DFT results

Ca2Mg3Ga [R-3m]; PET-OMat-S (machine-learned potential); formation energy from the elements -0.2 eV per atom
ordered Cs0.2Rb0.8I [R-3m]; r2SCAN; formation energy from the elements -1.9 eV per atom